First-principles data

## La<sub>3</sub>TlC in Pm-3m, crystal structure from r2SCAN
HSE06 results
product ρλ of resistivity and mean free path (constant mean free path): 49.3 ×10⁻¹⁶ Ω m²

## TaNiB in Cmcm, geometry optimized at the r²SCAN level, axis convention c < a < b
HSE06 results
product ρλ of resistivity and mean free path (constant mean free path, along a): 13.7 ×10⁻¹⁶ Ω m²
product ρλ of resistivity and mean free path (constant mean free path, along b): 41.4 ×10⁻¹⁶ Ω m²
product ρλ of resistivity and mean free path (constant mean free path, along c): 16.4 ×10⁻¹⁶ Ω m²
product ρλ of resistivity and mean free path (constant mean free path, from the conductivity's mean over directions): 18.9 ×10⁻¹⁶ Ω m²

## beta-LiPb in Pm-3m
GGA-PBEsol results
remark: not checked against measurements; the phonons aren't converged; the lattice has imaginary phonons at 295 K in one or more functionals
product ρλ of resistivity and mean free path (constant mean free path): 8.31 ×10⁻¹⁶ Ω m²

## NbSe<sub>3</sub> in P2<sub>1</sub>/m, relaxed using the r2SCAN functional, b the shortest axis and c the longest
r2SCAN + spin-orbit coupling results
remark: without dispersion, so weakly bound layers or chains may lie too far apart
product ρλ of resistivity and mean free path (constant mean free path, from the conductivity's mean over directions): 69.5 ×10⁻¹⁶ Ω m²